Simulation summary

- (La, Sc) co-doped Ruddlesden-Popper Sr4Ti3O10 (1 La on Sr sites and 1 Sc on Ti sites per 2 formula units), lowest arrangement found, stress-free, space group P1, the ideal Ruddlesden-Popper cell's axes a ≤ b, single domain at 0 K and fixed strain: DFT-PBEsol (remark: the same calculation in r2SCAN+rVV10 missed its lab check; the Ruddlesden-Popper cell can't hold tilts that may lower it; the cell is polar, so this may be a frozen ferroelectric's response) lowest principal static dielectric constant 31.8, middle eigenvalue of the static dielectric tensor 96.4, largest principal static dielectric constant 125
- 16-formula-unit rock-salt MgO cell with 2 B on the Mg sublattice and 1 empty Mg site, lowest arrangement found, stress-free, space group Fmm2, pseudocubic axes a ≤ b ≤ c, single domain at 0 K and fixed strain: DFT (LDA) (remark: the same calculation in r2SCAN+rVV10 missed its lab check; r2SCAN+rVV10 misses the rise in permittivity seen in real (Be,Mg)O films) lowest principal static dielectric constant 8.13, middle eigenvalue of the static dielectric tensor 8.57, largest principal static dielectric constant 11.2
- defective rutile TiO2 with 4 Ti substituted by V and 1 additional Ti atom removed in a cell of 12 formula units, lowest arrangement found, stress-free, space group P1, the ideal rutile cell's axes a ≤ b, single domain at 0 K and fixed strain: DFT (LDA) (remark: the same calculation in r2SCAN+rVV10 missed its lab check; the cell is polar, so this may be a frozen ferroelectric's response; undoped rutile TiO2 comes out much too soft) lowest principal static dielectric constant 83.8, middle eigenvalue of the static dielectric tensor 88.6, largest principal static dielectric constant 136
- anatase TiO2 supercell of 16 formula units with 1 Nd and 1 Ta substituting for Ti, lowest arrangement found, stress-free, space group P1, the ideal anatase cell's axes a ≤ b, single domain at 0 K and fixed strain: r2SCAN+rVV10 with PBEsol's Born charges and ε∞ (remark: this method missed its lab check; functionals disagree over twofold along one direction; functionals disagree on whether it's polar; the cell is polar, so this may be a frozen ferroelectric's response) lowest principal static dielectric constant 24.3, middle eigenvalue of the static dielectric tensor 41.3, largest principal static dielectric constant 54.8
- (111)-oriented rock-salt MgO/BeO superlattice, 4 and 2 cation planes in turn, stress-free, space group P21/m, pseudocubic axes a ≤ b ≤ c, single domain at 0 K and fixed strain: DFT-PBEsol (remark: not checked against measurements; r2SCAN+rVV10 misses the rise in permittivity seen in real (Be,Mg)O films) lowest principal static dielectric constant 7.72, middle eigenvalue of the static dielectric tensor 8.85, largest principal static dielectric constant 11.4
- 8-formula-unit BaZrO3 perovskite supercell with 1 La substituted for Ba and 1 N for O, lowest arrangement found, stress-free, space group P1, pseudocubic axes a ≤ b ≤ c, single domain at 0 K and fixed strain: DFT (LDA) (remark: the same calculation in r2SCAN+rVV10 missed its lab check; a very soft mode makes the permittivity uncertain along one axis; functionals disagree on whether it's polar; the cell is polar, so this may be a frozen ferroelectric's response) lowest principal static dielectric constant 41.3, middle eigenvalue of the static dielectric tensor 42.7, largest principal static dielectric constant 97.7
- rutile TiO2 with 3 Ti replaced by V and 1 by Li in a supercell of 16 formula units, lowest arrangement found, stress-free, space group P1, the ideal rutile cell's axes a ≤ b, single domain at 0 K and fixed strain: DFT-PBEsol (remark: the same calculation in r2SCAN+rVV10 missed its lab check; functionals disagree on whether it's polar; the cell is polar, so this may be a frozen ferroelectric's response; undoped rutile TiO2 comes out much too soft) lowest principal static dielectric constant 118, middle eigenvalue of the static dielectric tensor 143, largest principal static dielectric constant 214
- rutile TiO2–ZrO2 with (101) superlattice ordering, 3 and 1 cation planes in turn, stress-free, space group P21/c, the ideal rutile cell's axes, single domain at 0 K and fixed strain: DFT-PBEsol (remark: the same calculation in r2SCAN+rVV10 missed its lab check; the rutile cell can't hold a distortion that may lower it; a very soft mode makes the permittivity uncertain normal to the layers; undoped rutile TiO2 comes out much too soft) lowest principal static dielectric constant 139, middle eigenvalue of the static dielectric tensor 570, largest principal static dielectric constant 1430
- superlattice of alternating (111) layers of perovskite BaTiO3 and BaSnO3, 3 and 1 cation planes in turn, stress-free, space group C2, pseudocubic axes a ≤ b ≤ c, single domain at 0 K and fixed strain: DFT-PBEsol (remark: the same calculation in r2SCAN+rVV10 missed its lab check; a very soft mode makes the permittivity uncertain normal to the layers; functionals disagree on whether it's polar; the cell is polar, so this may be a frozen ferroelectric's response) lowest principal static dielectric constant 68.4, middle eigenvalue of the static dielectric tensor 72.3, largest principal static dielectric constant 800
- perovskite KTaO3:Nb (6 Nb_Ta per 8 f.u.), one quasi-random cell, stress-free, space group Cm, pseudocubic axes a ≤ b ≤ c, single domain at 0 K and fixed strain: DFT (LDA) (remark: the same calculation in r2SCAN+rVV10 missed its lab check; functionals disagree over twofold along one direction; the cell is polar, so this may be a frozen ferroelectric's response; one mode may be slightly unstable; the soft mode is very sensitive to the pseudopotentials) lowest principal static dielectric constant 70.5, middle eigenvalue of the static dielectric tensor 138, largest principal static dielectric constant 179
- rutile TiO2 with 1 Ti replaced by La and 1 by Sb in a supercell of 16 formula units, lowest arrangement found, stress-free, space group P1, the ideal rutile cell's axes a ≤ b, single domain at 0 K and fixed strain: DFT (LDA) (remark: the same calculation in r2SCAN+rVV10 missed its lab check; the rutile cell is partly reconstructed; the rutile cell can't hold a distortion that may lower it; a very soft mode makes the permittivity uncertain along one axis; functionals disagree over twofold along one direction; the cell is polar, so this may be a frozen ferroelectric's response; undoped rutile TiO2 comes out much too soft) lowest principal static dielectric constant 76.6, middle eigenvalue of the static dielectric tensor 135, largest principal static dielectric constant 421
- 8-formula-unit SrTiO3 perovskite supercell with 1 Ba substituted for Sr and 1 Hf for Ti, one quasi-random cell, stress-free, space group R3, pseudocubic axes a ≤ b ≤ c, single domain at 0 K and fixed strain: DFT-PBEsol (remark: the same calculation in r2SCAN+rVV10 missed its lab check; the cell is polar, so this may be a frozen ferroelectric's response; omits the quantum motion that keeps real SrTiO3 non-polar) lowest principal static dielectric constant 63.7, middle eigenvalue of the static dielectric tensor 101, largest principal static dielectric constant 101